H impurity at the bcc W Σ5 (310)[001] symmetric tilt GB (1.26 solutes per nm² of boundary) was studied in DFT (r2SCAN) (remark: this method missed its lab check), where its segregation energy at the most stable site, relative to the most stable site in bulk W (negative = bound) equals -1.03 eV.